Calculated properties

CsCl-type NH4F by the Bethe-Salpeter equation for an X-ray absorption spectrum (on r²SCAN's bands) => Bethe–Salpeter N 1s photoabsorption cross section at the lowest-energy peak 11.486 Mb
(NO)(PF6) in R3 by the Bethe-Salpeter equation for an X-ray absorption spectrum (on r²SCAN's bands) => Bethe–Salpeter N 1s photoabsorption cross section at the lowest-energy peak 17.412 Mb